DFT results

Q: What does HSE give for interstitial Si ($\mathrm{Si_{i}}$) in alpha-quartz SiO$_{2}$ (charge +3, spin 1/2, about C1 symmetry, nucleus: O with 2 Si at 1.60 to 1.64 Å, 3.02 Å from the atom with the most spin) (remark: this charge is never the stable one)?
A: The smallest-magnitude principal value of the ¹⁷O hyperfine tensor is -23.6 MHz, the oxygen-17 hyperfine interaction tensor eigenvalue with the middle absolute value is -23.8 MHz, the ¹⁷O principal hyperfine coupling constant (largest in magnitude) is -35.8 MHz and the core-polarization contribution to the ¹⁷O isotropic hyperfine coupling constant is 2.62 MHz.